DFT results

With DFT-HSE06, we obtain for a substitutional H on an O site in amorphous indium silicon oxide (In/Si = 5/1) (E<sub>F</sub> = E<sub>C</sub>, with ½O<sub>2</sub> and ½H<sub>2</sub> as reference states) (remark: a learned potential made the glass; not checked against measurements; some of its traps are shallow in r2SCAN, and may ionise in a larger cell; at some sites another trap is over 1 eV lower) a standard deviation over sites of the formation energy (charge -1) of 0.71 eV.

With PBEsol ΔSCF on HSE06 geometries, we obtain for a Si atom (bonded to 3 O at 1.59 to 1.61 Å and 1 F at 1.63 Å; bonded to the added F; 1.3 Å into the amorphous SiO2 from the interface) at an O vacancy with added 2 F (charge 0; 0.5 Å into the amorphous HfO2 from the interface) in a stack of bilayer of a-HfO<sub>2</sub> on top of a-SiO<sub>2</sub> (remark: atoms' shifts narrowly missed their lab check; one small model of the interface; includes a wider rearrangement of the stack; the frozen core made Si's shifts 12% too large in test molecules) a core-level Si 2p binding-energy shift (relative to the mean line inside the amorphous SiO2 without the defect) of 0.82 eV, an initial-state part of the Si 2p shift (relative to the mean line inside the amorphous SiO2 without the defect) of 0.88 eV and a final-state (screening) part of the Si 2p shift (relative to the mean line inside the amorphous SiO2 without the defect) of -0.06 eV.

With PBE0-D3(BJ) on r2SCAN+rVV10 geometries, we obtain for the reaction Sn-O + NH3 → Sn-NH2 + H-O of one molecule with one Sn-O bond in amorphous SnO2 (at one 2.01 Å bond picked for a low transition state, with the attacked Sn bonded to 6 O, and the leaving O to 3 Sn at angles of 132° and 138° to the bond) (remark: barely checked against measurements; a learned potential made the glass; other bonds change too; probably about 0.2 eV too low, to judge by coupled cluster on molecules; the search is unsure in glasses with a metal; includes the molecule's move from another atom, where it may react more easily; the attacked bond doesn't fully break) an activation barrier (from the molecule's lowest state beside the bond) of 0.48 eV.

Calculations on a Zn atom (bonded to 4 O; 2.90 Å from the defect) at an O vacancy holding two H (charge +2; as one H on metal and a hydroxyl; the missing O was bonded to 4 Zn; nearest metals Zn at 1.7 Å, Zn at 2.0 Å, Zn at 2.2 Å, Zn at 2.6 Å and In at 3.1 Å) in amorphous InZnO_x (In/Zn = 1/5) with HSE06 on r2SCAN geometries (remark: such values missed their lab check; a learned potential made the glass; includes a lasting rearrangement of the glass) yield a quadrupole coupling C_Q of ⁶⁷Zn of 31.5 MHz.

Calculations on the (H<sub>i</sub> + Ge<sub>La</sub>) complex in A-lanthana (charge +1, spin 1/2, about Cs symmetry, nucleus: O with 1 H at 0.98 Å and 5 La at 2.58 to 2.85 Å, 3.28 Å from the atom with the most spin) with PBEsol on HSE06 geometries (remark: this charge is never the stable one) yield an isotropic ¹⁷O hyperfine coupling a of -15.0 MHz, an axial ¹⁷O hyperfine coupling b (A∥ = a + 2b) of -3.24 MHz, a quadrupole coupling eQVzz/h of ¹⁷O of -6.42 MHz and a net spin on the atom (in its Voronoi cell) of 0.018 electrons.

Calculations on Mn cluster with 5 atoms on Ta(110) (most favorable adsorption geometry found, cluster unreacted with the surface) with RPBE (remark: the same calculation in r2SCAN+rVV10 missed its lab check; its magnetic state differs between methods) yield a binding energy per atom against isolated adatoms (positive if bound) of 0.11 eV, an energy to detach one atom as an isolated adatom of 0.16 eV, a binding energy per atom against free atoms (positive if bound) of 3.12 eV and an energy to split into adsorbed clusters of 3 and 2 atoms of 0.23 eV.

Calculations on a single Ag adatom at a type-A step edge (square microfacet) of Re(0001) with RPBE yield an energy at the step's foot relative to the terrace of -0.372 eV.

With one-shot HSE06 on r2SCAN+rVV10 orbitals and geometries, we obtain for a free-standing (101) film of 6 cation layers cut from anatase (I41/amd) TiO2 (2×1 cell, bare, doped with 2 Al for Ti and 1 O vacancy per 39 Å² cell, dopants in the outermost cation layer) (remark: not checked against measurements) a solution energy (taking up corundum and giving off rutile TiO2) of 0.779 eV per Al.

With r2SCAN+rVV10, we obtain for the band of the rock of CH2 bonded to C and Zn (mixed with the rock of CH3 bonded to C; one mode per cell) at the reacting site before the step O-H* + O-ZnEt* → (O)2Zn* + C2H6 (earlier: ZnEt2 binds at O-H and loses Et as C2H6) on amorphous InGaZnO<sub>4</sub> slab bearing 6.9 OH per square nanometer of surface (slab model with a cell area of 1.2 nm²) (remark: such values missed their lab check in r2SCAN+rVV10; one small patch, and a learned potential made the glass) a harmonic wavenumber of 637 cm-1 and a harmonic wavenumber with D in place of H of 485 cm-1.

Calculations on Ga on Al's site next to a vacancy of N in wurtzite AlN (P63mc) (charge +3, atom: Ga with 3 N at 1.86 to 1.87 Å, part of the defect) with PBEsol ΔSCF on r2SCAN geometries (remark: such values missed their lab check, which had only other elements) yield a core-level Ga 2p binding-energy shift (relative to Ga on Al's site at charge 0) of 2.20 eV.

With DFT-HSE06, we obtain for an O vacancy with added S near the interface of nitrided SiO2 on the polar faces of 4H-SiC (0.9 Å into the amorphous SiO<sub>2</sub> from interface 1, the Si face, (0001), of 4H-SiC against nitrided SiO<sub>2</sub>) (remark: one site in one model; not checked against measurements) a binding energy (positive if bound) relative to a free S atom (charge 0 before and after) of 4.72 eV, a binding energy (positive if bound) relative to a free S atom (Fermi level at the VBM of 4H-SiC) of 4.23 eV, a binding energy (positive if bound) relative to a free S atom (Fermi level at mid-gap of 4H-SiC) of 4.72 eV and a binding energy (positive if bound) relative to a free S atom (Fermi level at the CBM of 4H-SiC) of 4.72 eV.

Calculations on an O atom (bonded to 3 In at 2.06 to 2.10 Å) in amorphous InGaO_x (In/Ga = 2/1) (defect-free, melt-quenched sample 6) with r2SCAN with semicore states (remark: such values missed their lab check; a learned potential made the glass) yield a quadrupole coupling C_Q of ¹⁷O of 5.06 MHz.

Calculations on orthorhombic titanium disilicide (TiSi<sub>2</sub>) (Cmcm, No. 63) (C49 phase (a < c < b setting), uniaxial tensile stress along [010], all other stress components relaxed) with DFT-r2SCAN yield a volume change (at 26.2% tensile strain) of 17.3 % and a volume change (at 27.5% tensile strain) of 17.6 %.

Calculations on the gas-phase formation of Ti(OH)<sub>4</sub> and HF from Ti(OH)<sub>3</sub>F and H<sub>2</sub>O by protonolysis with PW6B95-D3(BJ)//ωB97X-D3(BJ) (remark: the same calculation in ωB97M-V missed its lab check on transition metals' reaction enthalpies) yield a reaction enthalpy at 298 K of 52.7 kJ/mol.

With DD-r2SCAN, we obtain for the (V<sub>Ga</sub> + S<sub>As</sub>) complex in zinc-blende gallium arsenide (spin-polarized, total moment 1 μB at charge state -1 and 0 μB at charge state -2) (remark: such barriers missed their lab check, and real ones can be far lower) a classical capture barrier from the configuration-coordinate curves (electron capture at charge -1) of 0.63 eV, a Marcus capture barrier (electron capture at charge -1) of 0.89 eV and a Marcus capture barrier (hole capture at charge -2) of 0.26 eV.

Calculations on the (Mg<sub>Ga</sub> + In<sub>Ga</sub>) complex in wurtzite gallium nitride (P6<sub>3</sub>mc, No. 186) (charge 0, spin 1/2, about C1 symmetry, nucleus: N with 3 Ga at 1.91 Å and 1 Mg at 2.05 Å, with the most spin) with r2SCAN on HSE06 geometries (remark: may not be the lowest state of this charge; the cell is far too small for this state; sensitive to the k-mesh) yield a quadrupole coupling eQVzz/h of ¹⁴N of -1.58 MHz and a net spin on the atom (in its Voronoi cell) of 0.060 electrons.

Calculations on Mg at the Σ13 (431)[-111] symmetric tilt grain boundary in fcc Cu (substituting for Cu, 1.02 solute atoms per nm²) with DFT-r2SCAN yield a shortest Mg-Cu distance of 2.59 Å, a Bader charge of the Mg solute of 1.59 e and an expansion normal to the boundary, relative to the clean one of 0.05 Å.

Calculations on a Ga atom (bonded to 4 O; to 5 O without the defect; 2.97 Å from the defect) at an O vacancy (charge +2; the missing O was bonded to 1 In and 2 Ga; nearest metals In at 2.1 Å, Ga at 2.2 Å, Ga at 2.4 Å, Ga at 3.0 Å and Ga at 3.7 Å) in amorphous InGaO_x (In/Ga = 1/2) with HSE06 on r2SCAN geometries (remark: such values missed their lab check; a learned potential made the glass; includes a lasting rearrangement of the glass) yield a quadrupole coupling C_Q of ⁷¹Ga of -17.2 MHz.

Calculations on (111) cleavage with Bi replacing Ir atoms at the fracture plane in cubic iridium (Ir) (Fm-3m, No. 225) (Bi areal density 3.91 nm⁻², i.e. 1 per 4 in-plane primitive cells, uncharged cell, interlayer spacing 2.22 Å at the cut) with DFT-r2SCAN yield a rigid separation energy (at a rigid opening of 0.25 Å) of 0.406 J/m², a rigid separation energy (at a rigid opening of 0.45 Å) of 0.989 J/m², a rigid separation energy (at a rigid opening of 0.65 Å) of 1.572 J/m², a rigid separation energy (at a rigid opening of 0.9 Å) of 2.189 J/m², a rigid separation energy (at a rigid opening of 1.4 Å) of 2.997 J/m² and a rigid separation energy (at a rigid opening of 2.2 Å) of 3.527 J/m².

With DD-RSH-CAM, we obtain for Pt<sub>i</sub> in monoclinic ordered Sc<sub>0.125</sub>Al<sub>0.875</sub>N (Cm, No. 8) (atomically ordered alloy) (remark: a lower state may be missing; not converged with the cell's size; this method missed its lab check on levels) a zero phonon line (electron capture at charge +1) of 4.11 eV, a relaxation energy (electron capture at charge +1) of 0.95 eV, a mean phonon energy (electron capture at charge +1) of 68 meV, a lower bound on the Huang Rhys factor (electron capture at charge +1) of 14.1, a classical barrier to nonradiative capture (electron capture at charge +1) of 2.64 eV and an emission peak if radiative (electron capture at charge +1) of 3.16 eV.

With r2SCAN+rVV10, we obtain for the band of the scissor of AsH2 bonded to Ge (one mode per cell) at the reacting site after the step AsH3(g) → AsH2* + H* (at two bonded surface atoms (bare Ge and bare Ge)) on Ge(110) surface with all other sites capped by H (slab model with a cell area of 1.4 nm²) (remark: not checked against measurements; the product may have lower forms) an infrared intensity (per cell, field normal to the surface) of 0.0 km/mol.

With DFT-r2SCAN, we obtain for the (C<sub>i</sub> + Sn<sub>Si</sub>) complex in diamond cubic silicon (Fd-3m, No. 227) (spin-polarized, total moment 0 μB at charge state 0 and 1 μB at charge state -1) a mass-weighted displacement ΔQ between the charge states (0/-1) of 1.24 amu^½ Å and a largest displacement of an atom between the charge states (0/-1) of 0.09 Å.

Calculations on a surface Co atom (bonded to 9 Co, and to F of the adsorbate; 0.1 Å above the adsorbate-free surface's top heavy atom; one of 3 alike) beside reacted CF2 (split into CF (on Co) and F (on Co)) on bare Co(0001) (coverage 1.19 per nm²) with PBEsol ΔSCF on r2SCAN+rVV10 geometries (remark: its lab check passed, but had no case like this; other products may be lower; about the mean of a spin-split line) yield a core-level Co 2p3/2 binding-energy shift (relative to the substrate's own line) of -0.18 eV.

With PBE0-D3(BJ)/SMD//B3LYP-D4, we obtain for the aqueous cleavage of the Ge-Ge bond of GeH(OH)2-GeH3 (a cluster model of germanium) by HF with H3O⁺ (3 further explicit waters, etchant at 1 mol/L, its parts already together, associative path) (remark: this method missed its lab check; ωB97M-V's barriers for Ge and SiGe are far above those from measured etch rates) a Gibbs energy barrier at 25 °C (largest rise from the reactants or any minimum reached first, even off the path) of 158.8 kJ/mol and a log10 of the Eyring rate per bond in s⁻¹ (25 °C, 1 mol/L of preassociated etchant) of -15.0.